Computed values

Crystal, System, Functional, Remark, Zero-point correction to the transition-state energy (relative to the separated reactants) [eV]
"methylated amorphous SiO2 (a model of SiOCH), with 2.8 Si-CH3 and 1.4 OH per nm²", "reaction O-H* + RuCp2 → O-Ru(C5H5)* + CpH (RuCp2 = bis(cyclopentadienyl)ruthenium), 1.45 nm² cell", r²SCAN+rVV10, one patch of a glass that a learned potential made; the slab may have a lower form, -0.11